First-principles data

strontium hexafluorotitanate (space group R$\bar{3}$m) by PBEsol+U => G$_{Hill}$ 13.75 GPa, modulus of elasticity (Hill average) 38.43 GPa, elastic modulus C$_{11}$ 84.24 GPa, elastic modulus C$_{12}$ 65.98 GPa, elastic modulus C$_{13}$ 35.79 GPa
AlInO$_{3}$ (space group R3m) by PET-OMat-S (machine-learned potential) => G$_{Hill}$ 86.55 GPa, modulus of elasticity (Hill average) 224.1 GPa, elastic modulus C$_{11}$ 285.5 GPa, elastic modulus C$_{12}$ 140.1 GPa, elastic modulus C$_{13}$ 120.8 GPa, elastic modulus C$_{33}$ 301.5 GPa
Hg$_{2}$S$_{2}$Se$_{2}$Ti (space group Fmm2) by PET-OMat-S (machine-learned potential) => G$_{Hill}$ 10.55 GPa, modulus of elasticity (Hill average) 27.29 GPa, Voigt-Reuss-Hill Poisson ratio ν$_{VRH}$ 0.293, speed of sound (longitudinal, polycrystalline) 2.537 km s⁻¹, speed of sound (shear waves, polycrystal) 1.372 km s⁻¹, Debye temperature derived from elastic moduli 149.4 K
RuNi3Ge2 (space group P4mm) by PET-OMat-S (machine-learned potential) => G$_{Hill}$ 29.04 GPa, modulus of elasticity (Hill average) 82.77 GPa, elastic modulus C$_{11}$ 193.8 GPa, elastic modulus C$_{12}$ 192.6 GPa, elastic modulus C$_{13}$ 147.2 GPa, elastic modulus C$_{33}$ 300.8 GPa
GeO$_{6}$SSr (space group P312) by SevenNet-l3i5 (machine-learned potential) => G$_{Hill}$ 54.44 GPa, modulus of elasticity (Hill average) 141.0 GPa, elastic modulus C$_{11}$ 249.9 GPa, elastic modulus C$_{12}$ 107.0 GPa, elastic modulus C$_{13}$ 51.21 GPa, elastic modulus C$_{33}$ 159.6 GPa
Ba$_{2}$MgRh (space group R3m) by MACE-MPA-0 (machine-learned potential) => G$_{Hill}$ 4.53 GPa, modulus of elasticity (Hill average) 12.04 GPa, elastic modulus C$_{11}$ 31.88 GPa, elastic modulus C$_{12}$ 25.45 GPa, elastic modulus C$_{13}$ 1.68 GPa, elastic modulus C$_{33}$ 11.35 GPa
LuS$_{4}$Ta (space group C2/c) by SevenNet-0 (machine-learned potential) => G$_{Hill}$ 20.64 GPa, modulus of elasticity (Hill average) 55.14 GPa, Voigt-Reuss-Hill Poisson ratio ν$_{VRH}$ 0.336, speed of sound (longitudinal, polycrystalline) 3.639 km s⁻¹, speed of sound (shear waves, polycrystal) 1.810 km s⁻¹, Debye temperature derived from elastic moduli 218.2 K
MgPt$_{2}$SrZr (space group I$\bar{4}$m2) by MACE-MPA-0 (machine-learned potential) => G$_{Hill}$ 23.73 GPa, modulus of elasticity (Hill average) 63.76 GPa, elastic modulus C$_{11}$ 84.54 GPa, elastic modulus C$_{12}$ 50.14 GPa, elastic modulus C$_{13}$ 58.99 GPa, elastic modulus C$_{33}$ 119.1 GPa
Bi$_{2}$GaIn (space group I$\bar{4}$2d) by PET-MAD-S 1.6 (machine-learned potential) => G$_{Hill}$ 20.21 GPa, modulus of elasticity (Hill average) 51.18 GPa, elastic modulus C$_{11}$ 54.02 GPa, elastic modulus C$_{12}$ 28.17 GPa, elastic modulus C$_{13}$ 27.23 GPa, elastic modulus C$_{33}$ 55.02 GPa
CdMgSe$_{2}$Te$_{4}$Zn$_{4}$ (space group C222) by PET-OMAD-S (machine-learned potential) => G$_{Hill}$ 19.56 GPa, modulus of elasticity (Hill average) 51.67 GPa, frequency of the highest optical mode at Γ in the computed cell 284.0 cm⁻¹, CdZn$_{2}$SeTe$_{2}$–MgZn$_{2}$SeTe$_{2}$ mixing energy (I$\bar{4}$m2 endmembers as reference) -0.051 meV atom⁻¹, Voigt-Reuss-Hill Poisson ratio ν$_{VRH}$ 0.321, speed of sound (longitudinal, polycrystalline) 3.735 km s⁻¹
CRuVW (space group P$\bar{6}$m2) by SevenNet-l3i5 (machine-learned potential) => G$_{Hill}$ 56.65 GPa, modulus of elasticity (Hill average) 159.1 GPa, elastic modulus C$_{11}$ 340.7 GPa, elastic modulus C$_{12}$ 217.5 GPa, elastic modulus C$_{13}$ 244.2 GPa, elastic modulus C$_{33}$ 437.6 GPa
Hg$_{6}$S$_{3}$Se$_{2}$Te (space group P3m1) by Stillinger-Weber (force field) => G$_{Hill}$ 18.97 GPa, modulus of elasticity (Hill average) 51.17 GPa, elastic modulus C$_{11}$ 80.85 GPa, elastic modulus C$_{12}$ 44.53 GPa, elastic modulus C$_{13}$ 41.62 GPa, elastic modulus C$_{33}$ 89.81 GPa
KLiTe (space group P-6m2) by GGA-PBEsol => G$_{Hill}$ 12.49 GPa, modulus of elasticity (Hill average) 30.90 GPa, elastic modulus C$_{11}$ 48.04 GPa, elastic modulus C$_{12}$ 15.68 GPa, elastic modulus C$_{13}$ 6.41 GPa
O$_{9}$Sc$_{4}$Sr$_{3}$ (space group R$\bar{3}$m) by SevenNet-0 (machine-learned potential) => G$_{Hill}$ 59.41 GPa, modulus of elasticity (Hill average) 153.2 GPa, elastic modulus C$_{11}$ 212.8 GPa, elastic modulus C$_{12}$ 74.85 GPa, elastic modulus C$_{13}$ 61.62 GPa, elastic modulus C$_{33}$ 273.2 GPa
BeCd$_{2}$S$_{2}$Se (space group Imm2) by PET-OMAD-S (machine-learned potential) => G$_{Hill}$ 23.86 GPa, modulus of elasticity (Hill average) 63.79 GPa, Voigt-Reuss-Hill Poisson ratio ν$_{VRH}$ 0.337, speed of sound (longitudinal, polycrystalline) 4.500 km s⁻¹, speed of sound (shear waves, polycrystal) 2.232 km s⁻¹, Debye temperature derived from elastic moduli 267.1 K
As$_{2}$C$_{2}$Ti$_{3}$W (space group P3m1) by PET-OMat-S (machine-learned potential) => G$_{Hill}$ 110.9 GPa, modulus of elasticity (Hill average) 276.4 GPa, elastic modulus C$_{11}$ 292.3 GPa, elastic modulus C$_{12}$ 108.2 GPa, elastic modulus C$_{13}$ 130.7 GPa, elastic modulus C$_{33}$ 315.2 GPa
GaHfZr (space group P6$_{3}$/mmc) by PET-OMat-S (machine-learned potential) => G$_{Hill}$ 57.23 GPa, modulus of elasticity (Hill average) 145.9 GPa, elastic modulus C$_{11}$ 190.6 GPa, elastic modulus C$_{12}$ 91.75 GPa, elastic modulus C$_{13}$ 58.84 GPa, elastic modulus C$_{33}$ 175.5 GPa
HfPtS$_{8}$Ti$_{2}$ (space group C2/m) by GGA-PBEsol => G$_{Hill}$ 26.69 GPa, modulus of elasticity (Hill average) 67.08 GPa, Voigt-Reuss-Hill Poisson ratio ν$_{VRH}$ 0.257, speed of sound (longitudinal, polycrystalline) 3.972 km s⁻¹, speed of sound (shear waves, polycrystal) 2.273 km s⁻¹, Debye temperature derived from elastic moduli 279.6 K
N$_{3}$Ti$_{2}$V$_{2}$ (space group C2/m) by MACE-MPA-0 (machine-learned potential) => G$_{Hill}$ 103.6 GPa, modulus of elasticity (Hill average) 267.1 GPa, Voigt-Reuss-Hill Poisson ratio ν$_{VRH}$ 0.289, speed of sound (longitudinal, polycrystalline) 7.893 km s⁻¹, speed of sound (shear waves, polycrystal) 4.296 km s⁻¹, Debye temperature derived from elastic moduli 659.4 K
Ag$_{2}$NaO$_{9}$Ta$_{3}$ (space group P$\bar{3}$m1) by MACE-MPA-0+D3(BJ) (machine-learned potential) => G$_{Hill}$ 92.73 GPa, modulus of elasticity (Hill average) 240.8 GPa, elastic modulus C$_{11}$ 314.9 GPa, elastic modulus C$_{12}$ 129.2 GPa, elastic modulus C$_{13}$ 154.0 GPa, elastic modulus C$_{33}$ 286.4 GPa
Cd$_{3}$MgPd$_{2}$ (space group P6/mmm) by PET-OMat-S (machine-learned potential) => G$_{Hill}$ 14.52 GPa, modulus of elasticity (Hill average) 40.78 GPa, elastic modulus C$_{11}$ 72.88 GPa, elastic modulus C$_{12}$ 64.87 GPa, elastic modulus C$_{13}$ 58.89 GPa, elastic modulus C$_{33}$ 152.4 GPa
AlBaGaO$_{4}$ (space group P1) by HSE => G$_{Hill}$ 39.57 GPa, modulus of elasticity (Hill average) 102.2 GPa, frequency of the highest optical mode at Γ in the computed cell 884.0 cm⁻¹, Voigt-Reuss-Hill Poisson ratio ν$_{VRH}$ 0.291, speed of sound (longitudinal, polycrystalline) 5.418 km s⁻¹, speed of sound (shear waves, polycrystal) 2.940 km s⁻¹
Al$_{2}$As$_{7}$Ga$_{2}$In$_{3}$ (space group I$\bar{4}$m2) by PET-MAD-S 1.6+D3(BJ) (machine-learned potential) => G$_{Hill}$ 33.46 GPa, modulus of elasticity (Hill average) 85.46 GPa, elastic modulus C$_{11}$ 114.8 GPa, elastic modulus C$_{12}$ 27.06 GPa, elastic modulus C$_{13}$ 49.00 GPa, elastic modulus C$_{33}$ 95.22 GPa
S$_{6}$SeSn$_{4}$Te (space group P1) by HSE06+D3(BJ) => G$_{Hill}$ 23.34 GPa, modulus of elasticity (Hill average) 58.10 GPa, frequency of the highest optical mode at Γ in the computed cell 334.0 cm⁻¹, Voigt-Reuss-Hill Poisson ratio ν$_{VRH}$ 0.245
AlCo6P4 (space group P-6m2) by PET-OMat-S (machine-learned potential) => G$_{Hill}$ 78.52 GPa, modulus of elasticity (Hill average) 209.1 GPa, elastic modulus C$_{11}$ 339.4 GPa, elastic modulus C$_{12}$ 141.1 GPa, elastic modulus C$_{13}$ 154.5 GPa, elastic modulus C$_{33}$ 282.4 GPa
AuGaSTe (space group Cc) by MACE-MPA-0+D3(BJ) (machine-learned potential) => G$_{Hill}$ 14.73 GPa, modulus of elasticity (Hill average) 38.21 GPa, Voigt-Reuss-Hill Poisson ratio ν$_{VRH}$ 0.297, speed of sound (longitudinal, polycrystalline) 2.676 km s⁻¹, speed of sound (shear waves, polycrystal) 1.439 km s⁻¹, Debye temperature derived from elastic moduli 163.9 K
Ti2Bi5S12 (space group C2/m) by MACE-MPA-0 (machine-learned potential) => G$_{Hill}$ 12.41 GPa, modulus of elasticity (Hill average) 34.21 GPa, Voigt-Reuss-Hill Poisson ratio ν$_{VRH}$ 0.378, speed of sound (longitudinal, polycrystalline) 3.417 km s⁻¹, speed of sound (shear waves, polycrystal) 1.512 km s⁻¹, Debye temperature derived from elastic moduli 174.8 K
Ge$_{5}$Pt$_{4}$Si$_{3}$ (space group P$\bar{4}$3m) by SevenNet-l3i5 (machine-learned potential) => G$_{Hill}$ 9.99 GPa, modulus of elasticity (Hill average) 29.18 GPa, frequency of the highest optical mode at Γ in the computed cell 263.6 cm⁻¹, PtSi$_{2}$–PtGe$_{2}$ mixing energy (Fm$\bar{3}$m endmembers as reference) 15.05 meV atom⁻¹, Voigt-Reuss-Hill Poisson ratio ν$_{VRH}$ 0.461, speed of sound (longitudinal, polycrystalline) 3.750 km s⁻¹
LiGaSTe (space group Cc) by PET-OMAD-S+D3(BJ) (machine-learned potential) => G$_{Hill}$ 16.67 GPa, modulus of elasticity (Hill average) 43.94 GPa, frequency of the highest optical mode at Γ in the computed cell 431.5 cm⁻¹, Voigt-Reuss-Hill Poisson ratio ν$_{VRH}$ 0.318, speed of sound (longitudinal, polycrystalline) 3.826 km s⁻¹, speed of sound (shear waves, polycrystal) 1.976 km s⁻¹
Hf3Pt3Ge2C (space group I-4m2) by GGA-PBEsol => G$_{Hill}$ 31.02 GPa, modulus of elasticity (Hill average) 87.59 GPa, elastic modulus C$_{11}$ 234.9 GPa, elastic modulus C$_{12}$ 105.2 GPa, elastic modulus C$_{13}$ 153.9 GPa, elastic modulus C$_{33}$ 195.1 GPa
GaBNP (space group Pmc21) by GGA-PBEsol => G$_{Hill}$ 103.4 GPa, modulus of elasticity (Hill average) 256.9 GPa, Voigt-Reuss-Hill Poisson ratio ν$_{VRH}$ 0.242, theoretical Vickers hardness (H$_{v}$, empirical model) 15.61 GPa, speed of sound (longitudinal, polycrystalline) 8.266 km s⁻¹
AgGa$_{2}$LiSe$_{3}$Te (space group P1) by PET-MAD-S 1.6 (machine-learned potential) => G$_{Hill}$ 17.70 GPa, modulus of elasticity (Hill average) 46.59 GPa, Voigt-Reuss-Hill Poisson ratio ν$_{VRH}$ 0.316, speed of sound (longitudinal, polycrystalline) 3.617 km s⁻¹, speed of sound (shear waves, polycrystal) 1.876 km s⁻¹, Debye temperature derived from elastic moduli 212.3 K